Simulation summary

With GGA-PBEsol, we obtain for NbMoSi₄ [Amm2] an average volume per atom of 14 A^3/atom.
With GGA-PBEsol, we obtain for magnesium diselenite (MgSe₂O₅) [C2/c] an average volume per atom of 13 A^3/atom.
Calculations on MoCrO₆ [P4/mmm] with GGA-PBE yield an average volume per atom of 13 A^3/atom.
With PBE+D3(BJ), we obtain for TaNbS4 [P-3m1] an average volume per atom of 19 A^3/atom.
With CHGNet 0.3.0 (machine-learned potential), we obtain for HfGe₂SiO₈ [P3] an average volume per atom of 19 A^3/atom.
With DFT-LDA, we obtain for Na8InHg3Pb4 [P-6m2] an average volume per atom of 26 A^3/atom.
Calculations on PbCdSSe [R3m] ((0001) biaxial strain, ε = +1.6%) with GGA-PBEsol yield an average volume per atom of 24 A^3/atom.
With r2SCAN+D3(BJ), we obtain for tetradymite-type Bi2SeTe2 [R-3m] an average volume per atom of 33 A^3/atom.
Calculations on GeSi3O8 [P3] (+0.8% uniaxial strain along [0001]) with rigid-ion Morse (force field) yield an average volume per atom of 18 A^3/atom.
Calculations on Ga₅Li₁₈Si₃ [P3m1] with PET-OMat-S (machine-learned potential) yield an average volume per atom of 16 A^3/atom.
With PET-OMat-S (machine-learned potential), we obtain for VTiHfN₃ [I4mm] ((001) biaxial strain, ε = -1.2%) an average volume per atom of 10 A^3/atom.
With MACE-MPA-0 (machine-learned potential), we obtain for Sn2CO6 [C222] (remark: doubtful: it relaxed to a cell whose proportions differ from the given one's by over 8%) an average volume per atom of 17 A^3/atom.